Computed values

Task: estimate the PBE result for rhombohedral ordered Sn0.1Ge0.7Si0.2 (R3m, #160) (+2% isotropic strain within the (0001) plane).
Answer: energy relative to the unstrained cell 7.695 meV/atom and mean in-plane stress, positive in tension 2.619 GPa

Q: What does GFN1-xTB (tight binding) give for zinc-blende Si0.5Ge0.5 ((110) biaxial strain, ε_∥ = +2.4%, ε_⊥ = 0)?
A: The energy relative to the unstrained cell is 13.73 meV/atom and the mean in-plane stress, positive in tension is 3.683 GPa.